According to scalar-relativistic r²SCAN, the Ar–Co pair (neutral atoms, isolated) (energetically lowest electronic state obtained) has an energy of the next electron configuration found above the lowest at 0.45 Å separation of 0.81 eV, an energy of the next electron configuration found above the lowest at 0.5 Å separation of 0.25 eV, an energy of the next electron configuration found above the lowest at 1 Å separation of 0.02 eV, an energy of the next electron configuration found above the lowest at 1.1 Å separation of 0.94 eV, an energy of the next electron configuration found above the lowest at 1.2 Å separation of 0.24 eV and an energy of the next electron configuration found above the lowest at 1.3 Å separation of 0.22 eV.
At the scalar-relativistic r²SCAN level, the K–Re pair (neutral atoms, isolated) (energetically lowest electronic state obtained) shows an energy of the next electron configuration found above the lowest at 2 Å separation of 0.12 eV, an energy of the next electron configuration found above the lowest at 2.2 Å separation of 0.42 eV, an energy of the next electron configuration found above the lowest at 2.4 Å separation of 0.46 eV, an energy of the next electron configuration found above the lowest at 2.6 Å separation of 0.31 eV and an energy of the next electron configuration found above the lowest at 2.8 Å separation of 0.23 eV.
According to scalar-relativistic r²SCAN, the Si–Cs pair (neutral atoms, isolated) (energetically lowest electronic state obtained) has an energy of the next electron configuration found above the lowest at 0.3 Å separation of 0.64 eV, an energy of the next electron configuration found above the lowest at 0.4 Å separation of 0.75 eV, an energy of the next electron configuration found above the lowest at 0.45 Å separation of 0.80 eV, an energy of the next electron configuration found above the lowest at 0.5 Å separation of 0.39 eV, an energy of the next electron configuration found above the lowest at 0.7 Å separation of 0.50 eV and an energy of the next electron configuration found above the lowest at 0.8 Å separation of 0.03 eV.
At the scalar-relativistic r²SCAN level, the S–Cd pair (neutral atoms, isolated) (energetically lowest electronic state obtained) shows an energy of the next electron configuration found above the lowest at 0.3 Å separation of 0.39 eV, an energy of the next electron configuration found above the lowest at 0.4 Å separation of 0.58 eV, an energy of the next electron configuration found above the lowest at 2 Å separation of 0.86 eV and an energy of the next electron configuration found above the lowest at 2.2 Å separation of 0.33 eV.
At the scalar-relativistic r²SCAN level, the He–Sc pair (neutral atoms, isolated) (energetically lowest electronic state obtained) shows an energy of the next electron configuration found above the lowest at 0.05 Å separation of 0.36 eV, an energy of the next electron configuration found above the lowest at 0.07 Å separation of 0.66 eV, an energy of the next electron configuration found above the lowest at 0.125 Å separation of 0.62 eV, an energy of the next electron configuration found above the lowest at 0.15 Å separation of 0.58 eV, an energy of the next electron configuration found above the lowest at 0.6 Å separation of 0.63 eV and an energy of the next electron configuration found above the lowest at 0.7 Å separation of 0.16 eV.
At the scalar-relativistic r²SCAN level, an isolated pair of neutral Sr and Ag atoms (lowest electronic state found) shows an energy of the next electron configuration found above the lowest at 0.35 Å separation of 0.07 eV, an energy of the next electron configuration found above the lowest at 0.4 Å separation of 0.20 eV, an energy of the next electron configuration found above the lowest at 0.45 Å separation of 0.01 eV, an energy of the next electron configuration found above the lowest at 0.5 Å separation of 0.22 eV, an energy of the next electron configuration found above the lowest at 0.6 Å separation of 0.40 eV and an energy of the next electron configuration found above the lowest at 0.7 Å separation of 0.56 eV.
According to scalar-relativistic r²SCAN, the Pd–Os pair (neutral atoms, isolated) (energetically lowest electronic state obtained) has an energy of the next electron configuration found above the lowest at 0.9 Å separation of 0.48 eV, an energy of the next electron configuration found above the lowest at 1 Å separation of 0.14 eV, an energy of the next electron configuration found above the lowest at 1.1 Å separation of 0.21 eV, an energy of the next electron configuration found above the lowest at 1.2 Å separation of 0.07 eV, an energy of the next electron configuration found above the lowest at 1.3 Å separation of 0.14 eV and an energy of the next electron configuration found above the lowest at 1.4 Å separation of 0.02 eV.
At the scalar-relativistic r²SCAN level, the Fe–Ge pair (neutral atoms, isolated) (energetically lowest electronic state obtained) shows an energy of the next electron configuration found above the lowest at 1.3 Å separation of 0.62 eV, an energy of the next electron configuration found above the lowest at 1.4 Å separation of 0.68 eV, an energy of the next electron configuration found above the lowest at 1.5 Å separation of 0.57 eV, an energy of the next electron configuration found above the lowest at 1.6 Å separation of 0.45 eV, an energy of the next electron configuration found above the lowest at 1.8 Å separation of 0.11 eV and an energy of the next electron configuration found above the lowest at 2 Å separation of 0.11 eV.
At the scalar-relativistic r²SCAN level, the Mg–Y pair (neutral atoms, isolated) (energetically lowest electronic state obtained) shows an energy of the next electron configuration found above the lowest at 1.5 Å separation of 0.16 eV, an energy of the next electron configuration found above the lowest at 1.6 Å separation of 0.03 eV, an energy of the next electron configuration found above the lowest at 1.8 Å separation of 0.03 eV, an energy of the next electron configuration found above the lowest at 2 Å separation of 0.35 eV, an energy of the next electron configuration found above the lowest at 2.2 Å separation of 0.63 eV and an energy of the next electron configuration found above the lowest at 2.4 Å separation of 0.54 eV.
According to scalar-relativistic r²SCAN, the Mn–Lu pair (neutral atoms, isolated) (energetically lowest electronic state obtained) has an energy of the next electron configuration found above the lowest at 1.6 Å separation of 0.67 eV, an energy of the next electron configuration found above the lowest at 1.8 Å separation of 0.18 eV, an energy of the next electron configuration found above the lowest at 2 Å separation of 0.20 eV and an energy of the next electron configuration found above the lowest at 2.2 Å separation of 0.70 eV.
At the scalar-relativistic r²SCAN level, an isolated pair of neutral Cl atoms (lowest electronic state found) shows an energy of the next electron configuration found above the lowest at 0.15 Å separation of 0.23 eV, an energy of the next electron configuration found above the lowest at 0.2 Å separation of 0.17 eV, an energy of the next electron configuration found above the lowest at 0.25 Å separation of 0.12 eV, an energy of the next electron configuration found above the lowest at 0.3 Å separation of 0.32 eV, an energy of the next electron configuration found above the lowest at 0.7 Å separation of 0.79 eV and an energy of the next electron configuration found above the lowest at 0.8 Å separation of 0.71 eV.
According to scalar-relativistic r²SCAN, the B–Cu pair (neutral atoms, isolated) (energetically lowest electronic state obtained) has an energy of the next electron configuration found above the lowest at 1.2 Å separation of 0.33 eV, an energy of the next electron configuration found above the lowest at 1.3 Å separation of 0.17 eV, an energy of the next electron configuration found above the lowest at 1.4 Å separation of 0.02 eV, an energy of the next electron configuration found above the lowest at 1.5 Å separation of 0.12 eV and an energy of the next electron configuration found above the lowest at 1.6 Å separation of 0.24 eV.
According to scalar-relativistic r²SCAN, the O–As pair (neutral atoms, isolated) (energetically lowest electronic state obtained) has an energy of the next electron configuration found above the lowest at 0.45 Å separation of 0.47 eV, an energy of the next electron configuration found above the lowest at 0.6 Å separation of 0.17 eV and an energy of the next electron configuration found above the lowest at 0.8 Å separation of 0.81 eV.
According to scalar-relativistic r²SCAN, an isolated pair of neutral Sc and Nb atoms (lowest electronic state found) has an energy of the next electron configuration found above the lowest at 0.25 Å separation of 0.33 eV, an energy of the next electron configuration found above the lowest at 0.3 Å separation of 0.83 eV, an energy of the next electron configuration found above the lowest at 0.35 Å separation of 0.50 eV, an energy of the next electron configuration found above the lowest at 0.4 Å separation of 0.48 eV, an energy of the next electron configuration found above the lowest at 0.45 Å separation of 0.11 eV and an energy of the next electron configuration found above the lowest at 1.1 Å separation of 0.04 eV.
At the scalar-relativistic r²SCAN level, the Ta–Ir pair (neutral atoms, isolated) (energetically lowest electronic state obtained) shows an energy of the next electron configuration found above the lowest at 1.8 Å separation of 0.05 eV and an energy of the next electron configuration found above the lowest at 2 Å separation of 0.08 eV.
At the scalar-relativistic r²SCAN level, an isolated pair of neutral Br and Nb atoms (lowest electronic state found) shows an energy of the next electron configuration found above the lowest at 1 Å separation of 0.21 eV, an energy of the next electron configuration found above the lowest at 1.1 Å separation of 0.45 eV, an energy of the next electron configuration found above the lowest at 1.2 Å separation of 0.17 eV, an energy of the next electron configuration found above the lowest at 1.3 Å separation of 0.36 eV, an energy of the next electron configuration found above the lowest at 1.4 Å separation of 0.54 eV and an energy of the next electron configuration found above the lowest at 1.5 Å separation of 0.43 eV.